Computed values

Compound & Symmetry & Case & Theory & Work function [eV] & experimental value \\
\hline
(211) L21 Co₂FeGe surface & - & - & r2SCAN & 4.3 & - \\
(115) La5 Rh1 Sn4 surface & Cmcm, orthorhombic & - & r2SCAN & 3.4 & - \\
(100) Cu13 O7 surface & C2/c, monoclinic & - & r2SCAN+U+rVV10 & 6.2 & - \\
(101) Ir3 Si4 surface & Pnma, orthorhombic & - & r2SCAN & 4.6 & - \\
(150) Ge3 Y1 surface & Cmcm, orthorhombic & - & LDA & 4.0 & - \\
(211) Nb1 O3 Ra1 surface & Pm3̄m, cubic & - & r2SCAN+rVV10 & 2.4 & - \\
(001) C4 Ru1 Sc3 surface & Immm, orthorhombic & - & PBEsol & 2.2 & - \\
Tl2Ba3O6 & I4/mmm & (100) surface & r2SCAN & 3.9 & - \\
(401̄) η2-CuAl surface & - & - & RPBE & 4.3 & - \\
(112) Pd2 Ti1 surface & I4/mmm, tetragonal & - & r2SCAN & 4.1 & - \\
Zr2Sn & Pnma & (100) surface & r2SCAN & 3.6 & - \\
(0001) C2 Pb2 Zr3 surface & P3̄m1, trigonal & - & r2SCAN & 4.9 & - \\
(112) Hf1 Nb1 Si1 surface & I4/mmm, tetragonal & - & r2SCAN & 4.3 & - \\
(0001) Rh3 Y1 surface & R3̄m, rhombohedral & - & r2SCAN & 3.0 & - \\
(101̄1) Fe7 Mn2 Si3 surface & P3̄m1, trigonal & - & r2SCAN & 4.0 & - \\
(011) orthorhombic BaNi₂P₄ surface & - & no spin & r2SCAN & 2.8 & - \\
TaFeIr2Al2 & P-3m1 & (10-10) surface & r2SCAN & 4.9 & - \\
(101) tetragonal diiron boride surface & - & - & r2SCAN & 4.1 & Fe2B (I4/mcm): work function 3.3 eV \\
BaSn2Bi & R-3m & (01-12) surface & r2SCAN+rVV10 & 3.0 & - \\
(001) Ge2 S8 Sc8 Th1 surface & Cmcm, orthorhombic & - & r2SCAN & 3.7 & - \\
(100) C1 Ga2 Ni1 W3 surface & Fd3̄m, cubic & no spin & PBEsol & 4.2 & - \\
Dy3Ni3Cu & Cmcm & (130) surface, no spin & r2SCAN & 3.3 & - \\
(103) N3 Sc1 Ti2 surface & Immm, orthorhombic & - & r2SCAN & 2.5 & - \\
(101) hafnium monosilicide surface & Cmcm, orthorhombic & - & PBEsol & 4.3 & - \\
LaTh & P4/mmm & (110) surface & r2SCAN & 3.0 & - \\
(101̄4) Ni3 Rh1 Te8 surface & R3̄, rhombohedral & - & r2SCAN & 4.8 & - \\
(112̄0) Ga2 Zr1 surface & P6₃/mmc, hexagonal & - & r2SCAN & 4.3 & - \\
(101̄0) B1 In1 Pd8 surface & P3̄1m, trigonal & - & r2SCAN & 4.4 & - \\
RbSc3Th2Se6 & P-3m1 & (0001) surface & r2SCAN & 2.0 & - \\
(101̄1) Rh1 Sn4 surface & P3₁21, trigonal & - & r2SCAN & 4.2 & - \\
Hg3Hf6N4 & R-3m & (0001) surface & r2SCAN & 4.5 & - \\
(331) Cu1 Fe1 Rh2 surface & Fm3̄m, cubic & - & r2SCAN & 4.5 & - \\